Simulation summary

Within r2SCAN, B2 Fe2 Sc1 in I4/mmm, no. 139 (non-spin-polarized) is found to have a formation energy from the elements of -0.29 eV/atom.

Ca2Fe5O10 in C2/m was studied in r²SCAN+U+rVV10, where its formation energy from the elements equals -1.98 eV/atom.

Bi1 Cs1 Sn1 in Pnma, no. 62 was studied in PBE, where its formation energy from the elements equals -0.29 eV/atom.

Within r²SCAN+rVV10, Hf1 Se6 Ti1 in Pm, no. 6 is found to have a formation energy from the elements of -1.06 eV/atom.

Cl6 Cs2 Li1 Sc1 in R-3m, no. 166 was studied in PBE, where its formation energy from the elements equals -2.12 eV/atom.

Au1 P2 Sn2 in R-3m, no. 166 was studied in r2SCAN, where its formation energy from the elements equals -0.02 eV/atom.

Within r2SCAN, As3 Mg2 Mn2 Ni1 in P6_3/mmc, no. 194 is found to have a formation energy from the elements of -0.48 eV/atom.

Within r²SCAN+U, Cr1 Fe2 O4 in Imma, no. 74 is found to have a formation energy from the elements of -1.90 eV/atom.

Co7 Fe1 Mn4 Si4 in P-43m, no. 215 was studied in r2SCAN, where its formation energy from the elements equals -0.44 eV/atom.

Ba2LuBeO3(BO3) in R3m was studied in r2SCAN, where its formation energy from the elements equals -3.18 eV/atom.

B2 Ti1 W1 in Amm2, no. 38 was studied in r2SCAN, where its formation energy from the elements equals -0.82 eV/atom.

Within r2SCAN, Cs1 Cu1 Se4 in P2_1, no. 4 is found to have a formation energy from the elements of -0.50 eV/atom.

F6 Na1 Pb1 Rb1 in P312, no. 149 was studied in r2SCAN, where its formation energy from the elements equals -2.59 eV/atom.

Ca1 Li2 Te2 in P-3m1, no. 164 was studied in r2SCAN, where its formation energy from the elements equals -1.49 eV/atom.

Within r2SCAN, B2 Ir8 Lu5 Os3 in C2/m, no. 12 (non-spin-polarized) is found to have a formation energy from the elements of -0.69 eV/atom.

Be1 Ir1 Lu1 in P6_3/mmc, no. 194 was studied in r2SCAN, where its formation energy from the elements equals -0.74 eV/atom.